* rhombohedral TlLuS2 (R-3m): DFT (r2SCAN) ρ 7.35 g cm⁻³, energy relative to competing phases -36 meV/atom, E_coh 4.76 eV/atom
* spinel CdSc2Se4, neutral Se-site vacancy (VSe): r2SCAN+rVV10 vacancy-induced change in total magnetic moment 0.00 μB
* CuScS2 (P3m1): DFT (r2SCAN) ρ 3.96 g cm⁻³, energy relative to competing phases -30 meV/atom, E_coh 4.94 eV/atom
* Lu3Pt5 (P-62m): DFT (r2SCAN) calculated band gap Eg 0.00 eV
* Sc6Os7Al16 (Fm-3m): DFT (r2SCAN) ρ 7.18 g cm⁻³, energy relative to competing phases 3 meV/atom, E_coh 5.43 eV/atom, DOS at the Fermi level 0.44 per eV per atom
* CuMnO2 (C2/m): r2SCANh calculated band gap Eg 1.69 eV
* cubic CrGa4 (Im-3m), (310) slab, no spin: DFT (r2SCAN) work function 3.91 eV
* trigonal CdAs2O6 (P-31m): r2SCAN+rVV10 magnetic moment 0.00 μ_B/atom
* diaspore (AlO(OH)) (Pnma), atoms: as cut: G0W0 from r2SCAN calculated fundamental band gap from G₀W₀ 9.30 eV
* orthorhombic RbVO3 (Pbcm): G0W0 with the Bethe-Salpeter equation (from r2SCAN) lowest direct exciton energy (G0W0+BSE) 3.48 eV
* orthorhombic HgZn3S4 (Pmn21), substitutional Sb impurity at the S site (SbS): r2SCAN, against HSE06's band edges EC − ED 1.70 eV, energy of the defect's acceptor level (E_VBM = 0) 1.16 eV, ionisation energy of the defect's deepest level with respect to the closer band edge 1.16 eV
* orthorhombic Na2TlSb4 (Pbam): r2SCAN+rVV10 magnetic moment 0.00 μ_B/atom
* Sc3Au5 (P4/mmm): DFT (r2SCAN) magnetic moment 0.00 μ_B/atom
* rhombohedral La2Al17 (R-3m): DFT (PBEsol) mean atomic volume 18.3 Å³/atom
* cubic Ta2WRe (Fm-3m), (331) slab: DFT (r2SCAN) surface energy 3.60 J/m2
* olivine-type Ca2GeS4, (100) slab: DFT (r2SCAN) adsorption energy of intact CH4 (r²SCAN) -0.22 eV
* V5Si3 (I4/mcm), (001) surface: DFT (PBEsol) surface energy 2.63 J/m2
* tetragonal AgCdGaTe3 (I-42d): r2SCAN+rVV10 bulk elastic modulus 47 GPa
* Cd3MnTe4 (Pmm2): r2SCAN+rVV10 equilibrium crystal shape (ECS) flatness 1.07
* monoclinic Y7Al24CrO48 (C2): hybrid DFT (HSE06) calculated band gap Eg 4.62 eV
* MgB2C2 (Pnnm), (010) surface: r2SCAN+rVV10 (remark: may be polar) surface energy 1.99 J/m2
* rhombohedral YCr(BO3)2 (R-3): r2SCAN+rVV10 (remark: the magnetic order is undecided) magnetic moment 0.00 μ_B/atom
* orthorhombic Ti4In2C (Pnnm): DFT (r2SCAN) mean atomic volume 17.0 Å³/atom
* CdAu2SiO4 (I-4): HSE06 with spin-orbit coupling where it matters, at 300 K HSE06 electron DOS mass 0.54 m₀